Formula	Symmetry	Theory	Remark	Result
BaSb2As2O11	R-3m	GGA-PBEsol	-	elastic constant C33 102.5 GPa; elastic constant C44 37.35 GPa; Poisson's ratio (Hill average) 0.268; longitudinal speed of sound in a polycrystal 5.421 km/s; transverse speed of sound in a polycrystal 3.054 km/s; elastic Debye temperature 405.5 K
GaLiSe2	I-42d	GGA-PBEsol	-	elastic constant C33 53.09 GPa; elastic constant C44 26.35 GPa; highest zone-centre vibration of the computed cell 341.4 cm⁻¹; Poisson's ratio (Hill average) 0.307; longitudinal speed of sound in a polycrystal 3.808 km/s; transverse speed of sound in a polycrystal 2.008 km/s
Co2NbSi3	P-4m2	HSE	-	elastic constant C33 337.2 GPa; elastic constant C44 92.64 GPa; Poisson's ratio (Hill average) 0.305; longitudinal speed of sound in a polycrystal 7.273 km/s; transverse speed of sound in a polycrystal 3.850 km/s; elastic Debye temperature 535.9 K
AgCu2SbTe4	I-42m	r²SCAN	-	elastic constant C33 65.25 GPa; elastic constant C44 24.19 GPa; Poisson's ratio (Hill average) 0.338; longitudinal speed of sound in a polycrystal 3.482 km/s; transverse speed of sound in a polycrystal 1.723 km/s; elastic Debye temperature 186.2 K
YIn2S3	P-3m1	GGA-PBEsol	-	elastic constant C33 90.36 GPa; elastic constant C44 22.04 GPa; Poisson's ratio (Hill average) 0.302; longitudinal speed of sound in a polycrystal 4.047 km/s; transverse speed of sound in a polycrystal 2.157 km/s; elastic Debye temperature 250.1 K
Ta8NiSi3	P422	HSE	-	elastic constant C33 408.5 GPa; elastic constant C44 156.5 GPa; Poisson's ratio (Hill average) 0.247; longitudinal speed of sound in a polycrystal 5.514 km/s; transverse speed of sound in a polycrystal 3.197 km/s; elastic Debye temperature 420.3 K
V4Rh4Ga2BiSb	I-4	GGA-PBEsol	-	elastic constant C33 217.8 GPa; elastic constant C44 52.65 GPa; Poisson's ratio (Hill average) 0.363; longitudinal speed of sound in a polycrystal 5.094 km/s; transverse speed of sound in a polycrystal 2.359 km/s; elastic Debye temperature 307.0 K
Ge2Hf6Ni	P-62m	HSE	-	elastic constant C33 165.1 GPa; elastic constant C44 102.9 GPa; Poisson's ratio (Hill average) 0.270; longitudinal speed of sound in a polycrystal 4.401 km/s; transverse speed of sound in a polycrystal 2.469 km/s; elastic Debye temperature 306.1 K
Au7Cu2	P-31m	HSE	-	elastic constant C33 201.0 GPa; elastic constant C44 29.54 GPa; highest zone-centre vibration of the computed cell 164.6 cm⁻¹; Poisson's ratio (Hill average) 0.436; longitudinal speed of sound in a polycrystal 3.151 km/s; transverse speed of sound in a polycrystal 1.063 km/s
Au2RhSc	P4/mmm	LDA	-	elastic constant C33 271.0 GPa; elastic constant C44 108.5 GPa; Poisson's ratio (Hill average) 0.326; longitudinal speed of sound in a polycrystal 4.553 km/s; transverse speed of sound in a polycrystal 2.312 km/s; elastic Debye temperature 307.5 K
BaCa2P2	P-3m1	GGA-PBEsol	-	elastic constant C33 54.87 GPa; elastic constant C44 32.93 GPa; Poisson's ratio (Hill average) 0.269; longitudinal speed of sound in a polycrystal 4.872 km/s; transverse speed of sound in a polycrystal 2.739 km/s; elastic Debye temperature 292.5 K
CaCdSi	P63/mmc	GGA-PBEsol	-	elastic constant C33 41.30 GPa; elastic constant C44 39.53 GPa; Poisson's ratio (Hill average) 0.221; longitudinal speed of sound in a polycrystal 4.644 km/s; transverse speed of sound in a polycrystal 2.781 km/s; elastic Debye temperature 324.8 K
CaCu2SiAs	I4mm	GGA-PBEsol	-	elastic constant C33 182.5 GPa; elastic constant C44 62.39 GPa; Drude plasma energy (mean over directions) 4.627 eV; Drude plasma energy (in the basal plane) 4.896 eV; Drude plasma energy (along c) 4.037 eV; resistivity times mean free path, ρλ (mean over directions) 18.77 10⁻¹⁶ Ω m²
GeTa2	I4/mcm	GGA-PBEsol	-	elastic constant C33 287.3 GPa; elastic constant C44 119.5 GPa; Poisson's ratio (Hill average) 0.306; longitudinal speed of sound in a polycrystal 4.859 km/s; transverse speed of sound in a polycrystal 2.569 km/s; elastic Debye temperature 335.8 K
Ir2In3	P-3m1	GGA-PBEsol	-	elastic constant C33 278.7 GPa; elastic constant C44 49.02 GPa; Poisson's ratio (Hill average) 0.340; longitudinal speed of sound in a polycrystal 4.205 km/s; transverse speed of sound in a polycrystal 2.072 km/s; elastic Debye temperature 258.7 K
Au6LiPd	I4/mmm	GGA-PBEsol	-	elastic constant C33 169.0 GPa; elastic constant C44 36.77 GPa; Poisson's ratio (Hill average) 0.404; longitudinal speed of sound in a polycrystal 3.409 km/s; transverse speed of sound in a polycrystal 1.371 km/s; elastic Debye temperature 182.9 K
AlYZn4	P6/mmm	GGA-PBEsol	-	elastic constant C33 131.5 GPa; elastic constant C44 29.70 GPa; Drude plasma energy (mean over directions) 5.149 eV; Drude plasma energy (in the basal plane) 5.028 eV; Drude plasma energy (along c) 5.384 eV; resistivity times mean free path, ρλ (mean over directions) 14.59 10⁻¹⁶ Ω m²
Ag2Cl6SnSr	R3	GGA-PBEsol	-	elastic constant C33 35.81 GPa; elastic constant C44 6.91 GPa; Poisson's ratio (Hill average) 0.428; longitudinal speed of sound in a polycrystal 3.251 km/s; transverse speed of sound in a polycrystal 1.155 km/s; elastic Debye temperature 131.0 K
Sb2ScV2Zr	I4mm	GGA-PBEsol	-	elastic constant C33 220.8 GPa; elastic constant C44 48.43 GPa; Poisson's ratio (Hill average) 0.304; longitudinal speed of sound in a polycrystal 5.347 km/s; transverse speed of sound in a polycrystal 2.840 km/s; elastic Debye temperature 354.8 K
AgAl2CuO4	P-6m2	LDA+U	-	elastic constant C33 574.4 GPa; elastic constant C44 25.66 GPa; Poisson's ratio (Hill average) 0.327
MoP4Ta2Zr	P3m1	GGA-PBEsol	-	elastic constant C33 403.9 GPa; elastic constant C44 185.1 GPa; Poisson's ratio (Hill average) 0.244; longitudinal speed of sound in a polycrystal 6.347 km/s; transverse speed of sound in a polycrystal 3.694 km/s; elastic Debye temperature 487.0 K
Ca2PtAuN	P4/mmm	GGA-PBEsol	-	elastic constant C33 324.0 GPa; elastic constant C44 34.00 GPa; Drude plasma energy (mean over directions) 4.377 eV; Drude plasma energy (in the basal plane) 3.491 eV; Drude plasma energy (along c) 5.752 eV; resistivity times mean free path, ρλ (mean over directions) 16.09 10⁻¹⁶ Ω m²
LiO6Sc2Ta	R3	GGA-PBEsol	-	elastic constant C33 167.3 GPa; elastic constant C44 56.65 GPa; Poisson's ratio (Hill average) 0.268; longitudinal speed of sound in a polycrystal 6.058 km/s; transverse speed of sound in a polycrystal 3.412 km/s; elastic Debye temperature 502.2 K
BrCdLiS	P3m1	LDA	-	elastic constant C33 46.14 GPa; elastic constant C44 9.24 GPa; Poisson's ratio (Hill average) 0.375; longitudinal speed of sound in a polycrystal 3.724 km/s; transverse speed of sound in a polycrystal 1.666 km/s; elastic Debye temperature 194.2 K
Rh3Y2Zn	R-3m	GGA-PBEsol	-	elastic constant C33 245.8 GPa; elastic constant C44 34.66 GPa; Drude plasma energy (mean over directions) 4.065 eV; Drude plasma energy (in the basal plane) 3.806 eV; Drude plasma energy (along c) 4.538 eV; resistivity times mean free path, ρλ (mean over directions) 13.30 10⁻¹⁶ Ω m²
B2Ta	I41/amd	GGA-PBEsol	-	elastic constant C33 653.8 GPa; elastic constant C44 223.9 GPa; Drude plasma energy (mean over directions) 8.795 eV; Drude plasma energy (in the basal plane) 8.967 eV; Drude plasma energy (along c) 8.441 eV; resistivity times mean free path, ρλ (mean over directions) 6.068 10⁻¹⁶ Ω m²
H4MgNa2	I4/mmm	GGA-PBEsol	-	elastic constant C33 59.85 GPa; elastic constant C44 26.29 GPa; Poisson's ratio (Hill average) 0.198; longitudinal speed of sound in a polycrystal 6.648 km/s; transverse speed of sound in a polycrystal 4.079 km/s; elastic Debye temperature 581.6 K
Ti4Zn	I4/mmm	HSE	doubtful: it relaxed to a cell whose proportions differ from the given one's by over 8%	elastic constant C33 147.2 GPa; elastic constant C44 126.6 GPa; Poisson's ratio (Hill average) 0.263; longitudinal speed of sound in a polycrystal 6.463 km/s; transverse speed of sound in a polycrystal 3.667 km/s; elastic Debye temperature 475.2 K
Ni2Si2Ti	I4/mmm	HSE	-	elastic constant C33 307.4 GPa; elastic constant C44 74.76 GPa; Poisson's ratio (Hill average) 0.351; longitudinal speed of sound in a polycrystal 6.726 km/s; transverse speed of sound in a polycrystal 3.220 km/s; elastic Debye temperature 463.0 K
BaGaSi2Zn	I-4m2	GGA-PBEsol	-	elastic constant C33 119.8 GPa; elastic constant C44 57.40 GPa; Drude plasma energy (mean over directions) 4.505 eV; Drude plasma energy (in the basal plane) 5.225 eV; Drude plasma energy (along c) 2.507 eV; resistivity times mean free path, ρλ (mean over directions) 22.53 10⁻¹⁶ Ω m²
As2Sr3	P-3m1	N12	-	elastic constant C33 33.92 GPa; elastic constant C44 27.91 GPa; Poisson's ratio (Hill average) 0.288; longitudinal speed of sound in a polycrystal 3.621 km/s; transverse speed of sound in a polycrystal 1.975 km/s; elastic Debye temperature 207.4 K
Ge2Sb2S2Te3	R3m	rVV10	-	elastic constant C33 38.42 GPa; elastic constant C44 15.39 GPa; Poisson's ratio (Hill average) 0.304